Simulation summary

| formula | system | theory | remark | monolayer thickness (from the uncoated surface's top atom to the molecules', not counting H) [Å] |
|---|---|---|---|---|
| bare tetragonal SrTiO3(001), TiO2-ended | ordered monolayer of the amine C18H39N (R-NH2 → RNH2*, R = octadecyl), 3.3 molecules per square nanometre, with 1 in the computational cell | rev-vdW-DF2 | this kind of calculation missed its lab check | 15.2 |
| adsorbate-free Rh(111) surface | ordered monolayer of the phosphonic acid C11H25O3P (R-PO(OH)2 → RPO3H* + ½ H2, R = undecyl), 4.02 molecules per square nanometre, with 1 in the computational cell | rev-vdW-DF2 | this kind of calculation missed its lab check | 13.4 |
| H–Si(111) (one H on each surface Si) | ordered monolayer of the alkene C13H27N (Si-H* + R-CH=CH2 → Si-CH2CH2R*, R = 11-aminoundecyl), 3.13 molecules per square nanometre, with 2 in the computational cell | rev-vdW-DF2 | this kind of calculation missed its lab check | 10.9 |
| pristine (110) surface of rutile TiO₂ | ordered monolayer of the sulfonic acid C18H38O3S (R-SO3H → RSO3* + H*, R = octadecyl, H* on a surface anion), 3.49 molecules per square nanometre, with 2 in the computational cell | rev-vdW-DF2 | this kind of calculation missed its lab check; sensitive to the slab's thickness | 16.8 |
| clean β-Ga₂O₃(010) slab | ordered monolayer of the carboxylic acid C5H10O2 (R-COOH → RCOO* + H*, R = butyl, H* on a surface anion), 2.91 molecules per square nanometre, with 2 in the computational cell | rev-vdW-DF2 | this kind of calculation missed its lab check | 4.6 |
| adsorbate-free Ru(101̄0) surface | ordered monolayer of the phosphonic acid C4H11O3P (R-PO(OH)2 → RPO3H* + ½ H2, R = butyl), 3.49 molecules per square nanometre, with 2 in the computational cell | rev-vdW-DF2 | this kind of calculation missed its lab check | 7.4 |
| adsorbate-free Pd(111) surface | ordered monolayer of the thiol C12H26S (R-SH → RS* + ½ H2, R = dodecyl), 3.81 molecules per square nanometre, with 1 in the computational cell | rev-vdW-DF2 | this kind of calculation missed its lab check; r2SCAN+rVV10's magnetism here may be an artefact | 12.2 |
| bare Al(111) | ordered monolayer of the thiol C11H25NS (R-SH → RS* + ½ H2, R = 11-aminoundecyl), 4.84 molecules per nm², 1 per cell | rev-vdW-DF2 | this kind of calculation missed its lab check | 14.9 |
| hydroxylated α-Al2O3(1-102), with 4.1 terminal OH and 4.1 bridging OH per nm² | ordered monolayer of the aminosilane C10H17NSi (O-H* + R-SiMe2(NMe2) → O-SiMe2R* + HNMe2, R = phenyl), 2.74 molecules per nm², 2 per cell | rev-vdW-DF2 | this kind of calculation missed its lab check | 5.0 |